## Cs5AtCl4 (I4/m)
r2SCAN+SOC results
electronic band gap at the r2SCAN+SOC level: 3.65 eV

## LaGaGe2O7 (P21/c)
r2SCAN results
CBM effective mass: 0.40 mₑ